## gas-phase protonolysis TS for GaH(CH3)2 + H2 → GaH2(CH3) + CH4, singlet path
ωB97X-D3(BJ) results
interatomic distance R(H-C) of the incipient bond: 1.50 Å
BO_Mayer(H–C) of the forming bond: 0.30

## indium phosphide, P-site Ga (Ga_P), charge 0, spin 1, about C3v symmetry, nucleus: P with 4 In at 2.56 to 2.57 Å, 4.18 Å from the atom with the most spin, mean of 6 alike
r2SCAN on HSE06 geometries results
remark: the ground state is unsure; the isotropic part lacks core polarization
A_iso(³¹P): 41.3 MHz
³¹P anisotropic hyperfine coupling constant b (A∥ = a + 2b): 12.6 MHz

## clean rhodium (111) surface, ordered monolayer of the alkyne C14H26 (R-C≡CH → RCC* + ½ H2, R = dodecyl), 4.6 molecules per nm², 2 per cell
optB88-vdW on rev-vdW-DF2 geometries results
remark: this kind of calculation missed its lab check; such changes were mostly too negative; noisy by about 0.05 eV
change in work function after coating (Δφ): -1.43 eV

## NaCl-type ZnO with Ce on 4.17% of cation sites, compensated by 4.17% cation-site vacancies, stress-free, one quasi-random Zn44Ce2O48 cell
r2SCAN+rVV10 results
volume per cation: 19.63 Å³

## water-induced Ge–Ge bond scission in the Ge(GeH3)(OH)2-GeH3 cluster model of germanium in aqueous solution, no further explicit waters, etchant at 1 mol/L, direct path with no adduct
r2SCAN-D4/SMD//B3LYP-D4 results
remark: this method missed its lab check; the change with temperature is unreliable; ωB97M-V's barriers for Ge and SiGe are far above those from measured etch rates
lg(k/s⁻¹) per bond from Eyring theory in pure H2O at 80 °C: -11.2
lg(k/s⁻¹) per bond from Eyring theory in pure H2O at 160 °C: -7.5

## β-Si3N4(10-10) with 4.5 NH2 and 4.5 NH per nm², band of the umbrella of CH3 bonded to N (6 modes per cell) at the reacting site after the step N-H* + Hf(NMe2)4 → N-Hf(NMe2)3* + HNMe2, 1.3 nm² cell
rev-vdW-DF2 results
remark: such values missed their lab check in r2SCAN+rVV10; the product may have lower forms
harmonic vibrational frequency (intensity-weighted average): 1390 cm⁻¹

## bare Ge(100), with buckled dimers (p(2×2)), reaction SiH2Cl2 → SiH2Cl* + Cl* (dissociative adsorption), 1.28 nm² cell
RPBE//r2SCAN+rVV10 results
remark: not checked against measurements
adsorption energy before reaction (negative if bound): 0.18 eV
energy change on going from the separated reactants to the product: -0.56 eV
product energy referenced to the separated reactants, at the energetically preferred site found: -0.66 eV

## the aqueous cleavage of the Si-N bond of SiF3-NHSi(NH2)3 (a cluster model of silicon nitride) by HF, 3 further explicit waters, etchant at 1 mol/L, an alternative to the lowest path found, associative path
LC-ωPBE-D3(BJ)/SMD//B3LYP-D4 results
remark: this method missed its lab check; ωB97M-V's Si-N barriers are far below those from measured etch rates
Δ‡G at 25 °C (greatest increase from the reactants or any preceding local minimum): 56.9 kJ/mol